Simulation summary

r²SCAN+rVV10 predicts that a free-standing TiO2(101) thin film (rutile, P42/mnm, 7 cation layers) (bare) (remark: not checked against measurements; these methods wrongly put other TiO2 phases below rutile) has an energy relative to bulk rutile (P42/mnm) of 331.4 meV per cation.